Al-adsorbed fcc Cu(111), 1 Al atom per simulation cell, 89 Å² surface cell | DFT (r2SCAN) (remark: not checked against measurements) | k∥-conserving fraction of electron reflection: 0.67 | R_inter (fraction of electrons reflected into another band): 0.00
NbSi₂ (space group P6₄22), (10-12) slab, outer planes as cut: Nb/Nb/Si/Si at depths of 0.0/0.4/0.5/0.8 Å | rev-vdW-DF2 (remark: not checked against measurements) | surface energy per unit area (at mid-range chemical potentials): 2.89 J m⁻² | surface energy per unit area (Si-poor limit): 2.83 J m⁻² | surface energy per unit area (Si-rich limit): 2.95 J m⁻²